When Hf2Ti2O [No. 123] is calculated with MACE-MPA-0 (machine-learned potential), the frequency of the lowest Γ-point optical mode (negative values denote imaginary frequencies) is -48.83 cm-1.